Ti2ZrTaO8 in P422, No. 89; SCAN; magnetic moment: 0.1 μB/atom
MnBa2O3 in P-3m1, No. 164; r²SCAN; largest spin moment on one atom: 4.541 μB